Computed values

We ran ωB97M-V/SMD//B3LYP-D4 on the first transition state for HF-assisted hydrolysis of the Si–N bond in the silicon nitride cluster model Si(OH)$_{3}$-NHSiH$_{3}$ in aqueous solution (3 further explicit waters, etchant at 1 mol/L, associative path; at this point: Si-O forms) and found that its Si-N Wiberg bond order (bond to the leaving group) is 0.50, its intrinsic atomic orbital charge on the central Si is 1.88 e, its intrinsic atomic orbital charge on the leaving N is -0.94 e and its Si-O Wiberg bond order (forming bond) is 0.19.
We ran ωB97X-D3(BJ) on the homogeneous gas reaction GeH$_{4}$ + SiH$_{2}$ → GeH$_{3}$SiH$_{3}$ (bond insertion) and found that its Ge-H distance (broken bond, in the product) is 3.20 Å, its Ge-H Mayer bond order (broken bond, in the product) is 0.00, its Ge-Si distance (new bond in the product) is 2.36 Å, its Ge-Si Mayer bond order (new bond in the product) is 0.96, its Si-H distance (new bond in the product) is 1.49 Å and its Si-H Mayer bond order (new bond in the product) is 0.95.